Q: What does DFT-r2SCAN give for tetragonal CaFeNiSi2 in I-4m2 (remark: doubtful: the average over energy may be far from the value at the Fermi level itself, and can even change the other way)?
A: The DOS within ~0.2 eV of EF is 0.386 states/eV per atom.

Task: estimate the DFT-r2SCAN result for Ni2Se3 in R-3 (on the lattice of V2Se3).
Answer: DOS within ~0.2 eV of EF 0.676 states/eV per atom

Q: What does GFN1-xTB (tight binding) give for B4N2PSb in Cm (-2% biaxial strain in the (100) plane)?
A: The DOS within ~0.2 eV of EF is 0.086 states/eV per atom, the E_strained − E_unstrained is 10.68 meV atom⁻¹ and the average in-plane stress (σxx + σyy)/2 (tensile > 0) is -8.056 GPa.

Task: estimate the DFT-PBEsol result for rhombohedral BaCu4As2 in R-3m ((0001) biaxial strain, ε∥ = +1.6%, ε⊥ = 0).
Answer: DOS within ~0.2 eV of EF 0.250 states/eV per atom, E_strained − E_unstrained 5.765 meV atom⁻¹ and average in-plane stress (σxx + σyy)/2 (tensile > 0) 3.370 GPa

Q: What does MS-PBEl give for tetragonal CaFeCoC2 in I-4m2?
A: The DOS within ~0.2 eV of EF is 0.409 states/eV per atom.

Q: What does DFT-r2SCAN give for trigonal platinum ditelluride in P-3m1 (+2% (0001) biaxial strain)?
A: The DOS within ~0.2 eV of EF is 0.399 states/eV per atom, the average electron speed at the Fermi level is 5.061 10⁵ m/s, the E_strained − E_unstrained is 10.08 meV atom⁻¹ and the average in-plane stress (σxx + σyy)/2 (tensile > 0) is 3.064 GPa.

Q: What does vdW-DF give for monoclinic Ti2CuAl in P2_1/m (-2.4% [100] uniaxial strain)?
A: The DOS within ~0.2 eV of EF is 0.758 states/eV per atom.

Task: estimate the LAK result for tetragonal CoCuAl2 in I4/mmm.
Answer: DOS within ~0.2 eV of EF 0.473 states/eV per atom

Task: estimate the LDA (VWN) result for IrB2 in Pmmn.
Answer: DOS within ~0.2 eV of EF 0.272 states/eV per atom

Task: estimate the HSE12 result for cubic MnRhCoSi in F-43m ((001) biaxial strain, ε∥ = -3%, ε⊥ = 0).
Answer: DOS within ~0.2 eV of EF 0.180 states/eV per atom, spin polarization near EF 72.63 % and largest on-site spin moment 3.753 μB

Task: estimate the DFT-PBEsol result for trigonal Ga3AlNAs3 in P3m1.
Answer: DOS within ~0.2 eV of EF 0.080 states/eV per atom

Q: What does r2SCAN+SOC give for monoclinic TiMnTe4 in C2/m (under an applied pressure of 8 GPa)?
A: The DOS within ~0.2 eV of EF is 0.386 states/eV per atom, the largest on-site spin moment is 3.520 μB and the max. abs. orbital moment on a single atom is 0.066 μB.